- clean W(110) compared with amorphous SiO2 with an OH density of 4.1 nm⁻², initial uptake of isopropoxodimethylaluminium after the inhibitor bis(dimethylamino)dimethylsilane (100 Pa; a full layer wherever it stays), precursor partial pressure 10 Pa: transition-state theory on r2SCAN+rVV10 (no better than guessing on published processes) (remark: this method missed its lab check on sticking probabilities; first steps on ideal surfaces, not a film's selectivity; one patch of a glass that a learned potential made; the reference surface relaxed to a lower form; the slab has a lower form; this approach missed its lab check on selectivity; uptake on SiO2 is rough; uptake on W(110) is rough) base-10 logarithm of the uptake rate on W(110) relative to SiO2 at 150 °C -7.8, base-10 logarithm of the uptake rate on W(110) relative to SiO2 at 250 °C -7.0